DFT results

DFT (r2SCAN) gives an Bi atom inserted into amorphous SiO2 (charge +2, Fermi level at mid-gap, mean over cells' lowest sites) (remark: not checked against measurements; a learned potential made the glass) a solution energy (against bulk Bi) of 4.21 eV and a solution energy (against a free Bi atom) of 1.93 eV. LAK on r²SCAN geometries predicts that an O atom (bonded to 3 In at 2.01 to 2.19 Å) in amorphous In-Ga-Zn oxide (In:Ga:Zn = 2:1:1) (defect-free, quenched sample 7) (remark: such values missed their lab check; a learned potential made the glass) has a quadrupole coupling C_Q of ¹⁷O of 4.85 MHz. DLPNO-CCSD(T)/CBS//B3LYP-D4 plus ωB97M-V/SMD solvation predicts that the aqueous reaction of water with the SiBN model cluster Si(NH2)3-NHBH2 that breaks the Si–N bond (3 further explicit waters, in pure water, associative path) (remark: this method missed its lab check; probably overstates the barrier, as another protonated group would leave first; ωB97M-V's Si-N barriers are far below those from measured etch rates) has a Gibbs energy barrier at 25 °C (largest rise from the reactants or any minimum reached first, even off the path) of 103.8 kJ/mol and a log10 of the Eyring rate per bond in s⁻¹ (25 °C, in pure water) of -5.4. hybrid DFT (HSE06) gives magnesium in an interstitial position (Mg_i) in 3C-GaP (in the lowest form on its migration path) (remark: not checked against measurements) an isotropic principal value of the elastic dipole (positive if it expands the crystal) (charge +2, Fermi level at the valence band top) of 10.7 eV. PBEsol on r²SCAN+rVV10 geometries predicts that a free-standing (010) film of 5 cation layers cut from polar orthorhombic (Pca21) ZrO2 (polar axis c, bare) (remark: not checked against measurements) has an energy of the crystal that it was cut from relative to the bulk monoclinic (P21/c) phase of 52.3 meV per cation. rev-vdW-DF2 on r²SCAN+rVV10 geometries gives one Ne atom in regular-density glassy SiO2 (structure created by bond switching) (at one cell's bottleneck, in a ring of 7 Si and 7 O atoms, centred 2.41 Å from the nearest atom of the undisturbed glass, closest contact Ne to O 2.49 Å) (remark: the same calculation in r2SCAN+rVV10 missed its lab check on average over such films; the glass is a bond-switching model) a barrier to permeation (highest point of the easiest path through the glass, relative to the free gas) of 0.23 eV and a barrier to diffusion (highest point of the easiest path through the glass, relative to the lowest site) of 0.34 eV. PBE0-D3(BJ) gives the gas-phase reaction BMe3(OH2) → BMe3 + H2O a B-O distance to the leaving ligand in the reactant of 1.843 Å, a total Wiberg-Mayer bond order to the leaving ligand of 0.41, a relaxed force constant of the bond that breaks of 26 N/m, a Bader charge on the leaving ligand in the reactant of 0.06 e and an electronic dissociation energy to unrelaxed fragments of 50 kJ/mol. ωB97M-V//ωB97X-D3(BJ) gives gaseous TiOF2 (name: difluorooxotitanium) a change in the cation's energy on relaxing from the neutral's geometry of -0.90 eV and a change in the anion's energy on relaxing from the neutral's geometry of -0.29 eV. DFT (r2SCAN) gives the F-43m SiGe host with gallium incorporated at 3.12% of the silicon lattice positions (7.3×10²⁰ cm⁻³) (ordered alloy, periodic array of neutral dopants, at the undoped r2SCAN lattice, no spin-orbit coupling) (remark: not checked against measurements) a shift of the valence band edge on doping (aligned at the host's cores) of 0.111 eV, a spectral weight kept by the valence band edge of 96 %, a share of the valence band edge on Ga of 3.4 %, a shift of the conduction band edge on doping (aligned at the host's cores) of 0.057 eV, a spectral weight kept by the conduction band edge of 99 % and a share of the conduction band edge on Ga of 0.9 %. DFT (r2SCAN) gives Zr5InPb3 (space group P63/mcm) a lattice constant a of 8.908 Å and a lattice constant c of 6.012 Å. CCSD(T)//ωB97X-D3(BJ) gives gaseous RuMe (name: methylruthenium) (remark: not checked against measurements) a vertical ionization energy of 7.46 eV, a vertical electron affinity of 0.81 eV, an adiabatic electron affinity of 0.83 eV and an anion vertical detachment energy of 0.82 eV. optB86b-vdW on r²SCAN geometries predicts that vacancy-assisted cobalt migration in Cu (space group Fm-3m) (on Cu's site, paired with a vacancy of Cu) (remark: the same calculation in r2SCAN missed its lab check on differences between solutes) has an activation energy of diffusion with equilibrium vacancies of 2.04 eV and an activation energy of diffusion at a fixed vacancy concentration of 0.90 eV. PBEsol + SOC + Landauer transport gives the hcp-Os(0001)/fcc-Ir(111) heterointerface (listed from the bottom up, strained by up to 0.4%, close-packed rows parallel) (remark: the same calculation in r2SCAN missed its lab check; an idealized interface) a specific resistance of 0.347 fΩ m², a mean electron reflection probability (incident from the lower Os) of 26.5 %, a mean electron reflection probability (incident from the upper Ir) of 43.6 % and a Landauer conductance per area of 1.010 ×10¹⁵ S/m². hybrid DFT (HSE06) predicts that Mg on Si's site in 4H-SiC (space group P63mc) (4H polytype, charge -1, spin 1/2, on the quasi-cubic site of Si, about Cs symmetry, nucleus: C with 3 Si at 1.85 to 1.86 Å and 1 Mg at 2.18 Å, with the most spin) has an isotropic ¹³C hyperfine coupling a of 46.1 MHz, an axial ¹³C hyperfine coupling b (A∥ = a + 2b) of 48.8 MHz, a net spin on the atom (in its Voronoi cell) of 0.517 electrons, a net s spin on the atom (in its PAW sphere) of 0.016 electrons and a net p spin on the atom (in its PAW sphere) of 0.276 electrons. RPBE predicts that the Σ5 (310) symmetric tilt grain boundary about the [001] axis in L12 Al3Sc, with Cl substituting for Sc (0.95 solute atoms per nm²) (remark: not checked against measurements) has a segregation energy from the same sort of site in bulk Al3Sc (negative if bound) (most stable site) of -1.52 eV. r²SCAN+rVV10//rev-vdW-DF2 gives MoOCl3_ads + BH2_ads → MoOCl2_ads + BH2Cl_ads over Mo(110) (remark: this method puts whole depositions too far uphill) a reaction energy (each species adsorbed separately) of 0.75 eV. scalar-relativistic r²SCAN predicts that a pair of neutral P and Tl atoms in vacuum (lowest electronic state found, spin-unrestricted) has a net number of unpaired spins (1.4 Å apart) of 0.00, a net number of unpaired spins (1.5 Å apart) of 0.00, a net number of unpaired spins (1.6 Å apart) of 0.00, a net number of unpaired spins (1.8 Å apart) of 0.00, a net number of unpaired spins (2 Å apart) of 2 and a net number of unpaired spins (2.2 Å apart) of 2. r²SCAN on HSE06 geometries predicts that the oxygen-hydrogen pair (O_i–H_i) in HfZrO4 (space group Pc) (polar orthorhombic phase, Hf and Zr in alternate (001) planes, charge 0, spin 1/2, about C1 symmetry, nucleus: H with 1 O at 0.99 Å and 1 Zr at 2.27 Å, part of the defect, 3.2 Å from the atom with the most spin) (remark: this charge is never the stable one) has an isotropic ¹H hyperfine coupling a of 4.16 MHz, an axial ¹H hyperfine coupling b (A∥ = a + 2b) of 2.36 MHz and a net spin on the atom (in its Voronoi cell) of 0.003 electrons. hybrid DFT (HSE06) predicts that Sm-doped polar orthorhombic ZrO2 (Pca2₁) with Sm on 18.8% of cation sites and charge-compensating vacancies on 4.69% of O sites (stress-free, one quasi-random Zr26Sm6O61 cell, single domain, axis 1 the long one and 3 along the polarization as counted from fluorite) (remark: not checked against measurements; the polar phase is strongly distorted) has an elastic constant C44 of 66 GPa, an elastic constant C55 of 52 GPa and an elastic constant C66 of 66 GPa. DFT (r2SCAN) predicts that an In atom (bonded to 5 O; 3.64 Å from the defect) at an O vacancy (charge 0; the missing O was bonded to 1 In, 1 Ga and 1 Zn; nearest metals Ga at 1.6 Å, In at 1.8 Å, Zn at 1.9 Å, Zn at 3.1 Å and Zn at 3.1 Å) in amorphous InGaZnO4 of low density (5.53 g/cm³) (remark: not checked against measurements; a learned potential made the glass; includes a lasting rearrangement of the glass; with the core hole its sign may differ) has an initial-state In 1s binding-energy shift (relative to its element's mean in the defect-free film) of -0.35 eV and an initial-state In 1s binding-energy shift (relative to the same atom without the defect) of -0.10 eV. PBE0-D3(BJ)//ωB97X-D3(BJ) gives the gas-phase dissociation CaI2 → CaI + I (remark: not checked against measurements) a bond dissociation energy at 0 K of 3.63 eV. rev-vdW-DF2//r²SCAN+rVV10 gives the reaction Ru(tmm)(CO)3 → Ru(tmm)(CO)2* + CO* (Ru(tmm)(CO)3 = tricarbonyl(trimethylenemethane)ruthenium) at a full inhibitor layer of trimethoxy(propyl)silane (bound by Si(nPr)(OMe)3 → SiC5H13O2* + CH3O*; 1.7 per nm²), less one molecule per cell, on bare (100) face of TiN (1.78 nm² cell) (remark: not checked against measurements) a transition-state energy (relative to the separated reactants) of -0.25 eV, an activation barrier (from the adsorbed state) of 0.92 eV, a shift of the transition-state energy by the inhibitor (inhibited less uninhibited surface, each at its best site) of 0.05 eV and a reaction energy (from the separated reactants to the adsorbed products) of -0.44 eV. rev-vdW-DF2 predicts that OH(ads) on Ir(211) (1.09 nm² cell) has a work function (12.8 per nm²) of 5.66 eV, a mean Bader charge per adsorbate (12.8 per nm²) of -0.40 e, a work function (14.6 per nm²) of 5.48 eV, a mean Bader charge per adsorbate (14.6 per nm²) of -0.40 e, a work function (16.4 per nm²) of 5.29 eV and a mean Bader charge per adsorbate (16.4 per nm²) of -0.40 e. CCSD(T)//PBE0-D3(BJ) gives the gas-phase reaction Zr(NHMe)(NMe2)3 → ZrH(NMe2)3 + HN=CH2 (remark: not checked against measurements) a reaction enthalpy at 298 K of 190.8 kJ/mol. rev-vdW-DF2 predicts that CHCHCHC(CH)CHC on Rh(111) with 4.0 preadsorbed CO per nm² (1.01 nm² cell) has a shortest bond from adsorbate C to surface Rh of 1.96 Å and a longest C-C bond length within the adsorbate of 1.49 Å. PBE0-D3(BJ) predicts that the gas-phase reaction MoO2Br2 + NH3 → MoO2Br(NH2) + HBr (remark: not checked against measurements) has a reaction enthalpy at 298 K of 49.3 kJ/mol and a reaction entropy at 298 K and 1 bar of 2 J/(mol K). ωB97M-V/SMD//B3LYP-D4 predicts that the aqueous cleavage of the Si-Si bond of SiH-Si across the dimer of a nine-atom cage cut from Si(100) and capped with H (a cluster model of silicon) by F⁻ (3 further explicit waters, etchant at 1 mol/L, associative path) (remark: this method missed its lab check; the change with temperature is unreliable) has a Gibbs energy barrier at 80 °C (largest rise from the reactants or any minimum reached first) of 94.0 kJ/mol and a log10 of the Eyring rate per bond in s⁻¹ (80 °C, 1 mol/L of etchant) of -1.0. ωB97M-V//r²SCAN+rVV10 predicts that tetrakis(dimethylamido)zirconium adsorbed on a-Si3N4 with an areal density of 4.3 per nm² for NH2 and 4.3 per nm² for NH (1.16 nm² cell) (remark: not checked against measurements; one patch of a glass that a learned potential made; the slab has a lower form) has a molecular adsorption energy (negative if bound) of -1.31 eV. r²SCAN on r²SCAN+rVV10 geometries predicts that a Cl atom (in Cl3Hf; bonded to Hf) of the adsorbed product of the step HfCl4 → HfCl3* + Cl* on clean wurtzite ZnO(10-10) (coverage 0.75 per nm²) (remark: the product may have lower forms) has a Bader charge of Cl (ground state) of -0.60 e, a Bader charge of Cl (with the core hole, counting its charge) of 0.10 e and an adsorbate's gain of Bader electrons with the core hole (which overstates the charge transfer) of 0.25. ωB97M-V/SMD//B3LYP-D4 gives the aqueous oxidation of the Si-Ge bond of SiH-Ge at a corner of a ten-atom cage cut from silicon and capped with H, as on a (111) face, with Si elsewhere (a cluster model of SiGe) by H2O2 (3 further explicit waters, etchant at 1 mol/L, multistep oxidation) (remark: this method missed its lab check) an electronic energy of the reactant complex relative to the separated reactants of -22.4 kJ/mol, an electronic energy of the first transition state relative to the separated reactants (Si-O forms and 2 H transfers) of 47.1 kJ/mol, an electronic energy of the intermediate relative to the separated reactants (adduct) of 44.5 kJ/mol, an electronic energy of the second transition state relative to the separated reactants (Ge-O forms, Si-Ge breaks, O-O breaks and H transfer) of 88.1 kJ/mol and an electronic energy of the product complex relative to the separated reactants of -432.0 kJ/mol. DFT (r2SCAN) gives an In atom (with a share of the trapped electrons; neighbours O at 2.09, 2.27 and 2.37 Å; nearest metal Zn at 2.74 Å; 2.63 Å from the defect) at interstitial H (charge -1; as a hydroxyl; nearest metals Zn at 2.5 Å, Zn at 2.5 Å, In at 2.6 Å, In at 2.9 Å and In at 3.0 Å) in amorphous In-Ga-Zn oxide (In:Ga:Zn = 4:2:3) (remark: not checked against measurements; a learned potential made the glass; it may ionize in a larger cell; metals trap two of the electrons, and in HSE06 such forms are almost never as stable as charge +1; without the cell's charged background, about 0.2 eV higher per unit of positive charge; with the core hole its sign may differ) an initial-state In 1s binding-energy shift (relative to its element's mean in the defect-free film) of 0.29 eV and an initial-state In 1s binding-energy shift (relative to the same atom without the defect) of 0.20 eV. hybrid DFT (HSE06) predicts that interstitial F in bixbyite In2O3 (space group Ia-3) (in its lowest form at each charge) (remark: not checked against measurements) has a transition level above valence band (0/-1) of 0.99 eV, a pressure coefficient of the transition level's height above the valence band (0/-1) of -9 meV/GPa and a pressure coefficient of the transition level's depth below the conduction band (0/-1) of 46 meV/GPa.